DFT results

Within SevenNet-0 (machine-learned potential), the (001) surface of Ni6Cu5Al (space group Immm) (16.0 Å film) is found to have a surface energy γ of 1.75 J/m².
the (0 1 0) orthorhombic Hf₃NbCN₂ surface (space group No. 44) (t_film = 4.5 Å) was studied in vdW-DF-cx, where its D(E) averaged from about 0.2 eV below to about 0.2 eV above E_F equals 0.437 states/eV per atom.
Within HISS, substitutional germanium on the arsenic site (Ge_As) in orthorhombic MgSnPAs (space group No. 24) (1 in every 8 substituted) (remark: doubtful) is found to have a computed widest gap in the density of states around E_F of 0.854 eV.
Neutral interstitial germanium (Geᵢ) in monoclinic WGeAs (space group No. 12) (36-atom supercell, referenced to the pure elements) was studied in SevenNet-l3i5+D3(BJ) (machine-learned potential), where its formation energy equals 2.52 eV.
Substitutional carbon on the phosphorus site (C_P) (site 1 of 4) in monoclinic GaAl₅P₄As₂ (space group No. 8) (with 12.5% carbon) was studied in DFT (r2SCAN), where its computed widest gap in the density of states around E_F equals 1.695 eV and its computed highest occupied to lowest unoccupied eigenvalue gap equals 0.000 eV.
ilmenite-type ZnSiO3 (space group R-3) was studied in DFT (r2SCAN), where its computed widest gap in the density of states around E_F equals 4.720 eV and its computed highest occupied to lowest unoccupied eigenvalue gap equals 4.720 eV.
The (11-20) surface of CdInSbS (space group R3m) (11.0 Å film) was studied in PBEsol+D3(BJ) (remark: doubtful: it includes the strain energy of another functional's geometry), where its surface energy γ equals 0.55 J/m².
The (110) surface of Rh3NiGa2 (space group P4/mmm) (8.4 Å film) was studied in hybrid DFT (HSE06) (remark: doubtful), where its spin polarisation near the Fermi level equals 0.14 %.